Calculated properties

When the Ga_As–Ga_As complex in zinc-blende GaAs (charge -1, spin 1/2, about C1 symmetry, nucleus: Ga with 3 As at 2.45 Å and 1 Ga at 2.55 Å, 2.55 Å from the atom with the most spin) is calculated with PBEsol on HSE06 geometries (remark: sensitive to the k-mesh; the isotropic part lacks core polarization), the isotropic ⁶⁹Ga hyperfine coupling a is 198 MHz and the axial ⁶⁹Ga hyperfine coupling b (A∥ = a + 2b) is 36.8 MHz.
We ran r2SCAN with semicore states on an O atom (bonded to 3 Ga at 1.88 Å) in amorphous oxide of Ga and Zn in the atomic ratio 2:1 (defect-free, quenched sample 3) (remark: such values missed their lab check; a learned potential made the glass) and found that its quadrupole coupling C_Q of ¹⁷O is 5.84 MHz.
We ran RPBE on rescaled r2SCAN geometries on a free-standing (112) slab, 0.94 nm thick, of Al₃Hf (No. 139) (D022 structure, 4 atomic layers, 300 K, current along [1-10]) (remark: not checked against measurements) and found that its ballistic conductance per width (Fermi level shifted by -0.2 eV) is 4.61 G₀/nm, its ballistic conductance per width (Fermi level shifted by -0.1 eV) is 5.06 G₀/nm, its ballistic conductance per width (Fermi level shifted by +0.1 eV) is 4.36 G₀/nm and its ballistic conductance per width (Fermi level shifted by +0.2 eV) is 4.31 G₀/nm.
We ran HSE06 ΔSCF on r2SCAN+rVV10 geometries on a C atom (bonded to H and 2 C; C-C 1.38 to 1.43 Å) of intact adsorbed Pt(MeCp)Me3 on pristine GaN (101̄0) facet (coverage 1.01 per nm²) (remark: its lab check passed, but had no case like this; partly dissociated, with a bond stretched by over 18%; at best metastable, as a reacted form is lower) and found that its core-level C 1s binding energy (from the vacuum level of the adsorbate-free surface, calibrated to one measured line) is 289.22 eV.
When the F-43m InSb host with silicon incorporated at 1.56% of the antimony lattice positions (2.3×10²⁰ cm⁻³) (periodic array of neutral dopants, at the undoped r2SCAN+rVV10 lattice, no spin-orbit coupling) is calculated with LAK on r2SCAN geometries (remark: the same calculation in HSE06 missed its lab check), the theoretical change in the band gap (undoped host with as many holes in jellium) is -0.001 eV, the rise of the absorption edge (undoped host with as many holes in jellium) is 0.268 eV, the optical effective mass (undoped host with as many holes in jellium) is 0.371 m_e and the unscreened plasma energy (undoped host with as many holes in jellium) is 0.915 eV.
When a Hf atom (bonded to 7 O at 2.01 to 2.39 Å; 2.9 Å from the defect's centre; 2.5 Å into the amorphous HfO2 from the interface) at interstitial H (charge +1; 0.5 Å into the amorphous HfO2 from the interface) in a stack of amorphous HfO₂/monolayer WS₂ stack is calculated with HSE06 ΔSCF on HSE06+D3(BJ) geometries (remark: atoms' shifts narrowly missed their lab check; one small model of the interface; the frozen core made Hf's shifts 21% too large in test molecules), the core-level Hf 4f binding-energy shift (relative to the same atom without the defect) is 0.66 eV.
We ran HSE06 ΔSCF on r2SCAN+rVV10 geometries on a surface Cu atom (bonded to 2 O, and to Cl of the adsorbate; 0.5 Å below the adsorbate-free surface's top heavy atom) beside reacted Si2Cl6 (split into Cl4Si2 (on Cu and O) and 2 × Cl (on Cu)) on bare Cu2O(111) (coverage 0.81 per nm²) (remark: its lab check passed, but had no case like this; another termination may be more stable; the surface is metastable, as it has a lower form; its calibration, in a metal, may not carry over; other products may be lower; less sure, as electrons probably drifted into a level that the hole pulls down; less sure for a transition metal in a compound) and found that its core-level Cu 2p3/2 binding energy (from the vacuum level of the adsorbate-free surface, calibrated to one measured line) is 936.88 eV.
When an O atom (bonded to 1 In and 2 Ga; 2.51 Å from the defect) at interstitial H (charge +1; as a hydroxyl; nearest metals In at 2.5 Å, Ga at 2.5 Å, Ga at 2.7 Å, Ga at 3.1 Å and Ga at 3.1 Å) in amorphous oxide of In and Ga in the atomic ratio 1:1 is calculated with HSE06 on r2SCAN geometries (remark: such values missed their lab check; a learned potential made the glass; includes a lasting rearrangement of the glass), the quadrupole coupling C_Q of ¹⁷O is 4.16 MHz.
When polar orthorhombic (Pca21) ZrO₂ with Ba on 6.25% of the cation sites and Nb on 12.5% of the cation sites (stress-free, one quasi-random Zr26Nb4Ba2O64 cell, single domain, axis 1 the long one and 3 along the polarization as counted from fluorite) is calculated with DFT-PBEsol (remark: not checked against measurements), the elastic constant C11 is 292 GPa, the elastic constant C22 is 312 GPa, the elastic constant C33 is 303 GPa, the elastic constant C23 is 105 GPa, the elastic constant C13 is 88 GPa and the elastic constant C12 is 115 GPa.
When gaseous SiH2=NH (name: silanimine) is calculated with binary-encounter-Bethe (BEB) theory on Hartree-Fock orbitals with an ωB97M-V threshold (remark: not checked against measurements), the electron-impact ionization rate coefficient (Maxwellian electrons, kT = 3 eV) is 1.7e-15 m³/s.
When the Zr_Ga–Oᵢ complex in β-Ga₂O₃ (charge 0, spin 1/2, on the Ga site with 6 O at a mean 2.00 Å, about C1 symmetry, nucleus: Ga with 5 O at 1.86 to 2.00 Å, 2.0 Å from the atom with the most spin) is calculated with DD-PBE0 on HSE06 geometries (remark: this charge is never the stable one), the quadrupole coupling eQVzz/h of ⁶⁹Ga is 21.8 MHz and the net spin on the atom (in its Voronoi cell) is -0.010 electrons.
When Ru(CH3)Cp(CO)2 adsorbed on Ru(0001) precovered with 10.1 H per nm² (1.59 nm² cell) is calculated with optB88-vdW//rev-vdW-DF2 (remark: the same calculation in rev-vdW-DF2 missed its lab check on clean surfaces; the search may have missed a lower arrangement of the layer), the adsorption energy (negative if bound) is -2.35 eV.
We ran DFT-HSE06 on the Ge_Al–Y_Al complex in 2H-AlN (charge 0, spin 1/2, about C1 symmetry) (remark: this charge is never the stable one) and found that its net spin on all the Al atoms is 0.14 electrons, its net spin on all the Ge atoms is 0.28 electrons, its net spin on all the N atoms is 0.47 electrons and its net spin on all the Y atoms is 0.12 electrons.
When the Zn_Ge defect in argutite (GeO₂) (charge -1, spin 1/2, about D2h symmetry, nucleus: Ge with 6 O at 1.87 to 1.92 Å, 3.42 Å from the atom with the most spin, mean of 4 alike) is calculated with DD-PBE0 on HSE06 geometries, the quadrupole coupling eQVzz/h of ⁷³Ge is 13.5 MHz and the net spin on the atom (in its Voronoi cell) is -0.001 electrons.
When an O atom (bonded to 3 In and 1 Ga at 1.89 to 2.48 Å) in amorphous mixed oxide of indium, gallium and zinc in the atomic proportions 2:1:1 (defect-free, quenched sample 8) is calculated with r2SCAN with semicore states (remark: such values missed their lab check; a learned potential made the glass), the quadrupole coupling C_Q of ¹⁷O is -3.71 MHz.
We ran TASK on Al on Hf's site near the interface of amorphous HfO2 on amorphous InGaZn4O7 (1.0 Å into the amorphous HfO2 from interface 1, at a site bonded to 5 O) (remark: one site in one model; the glass itself may hold the carrier; involves a charge at which the stack's own anions bond to each other; not converged with the cell's size; the same calculation in HSE06 missed its lab check) and found that its transition level above valence band of amorphous InGaZn4O7 (+1/-1) is 0.26 eV.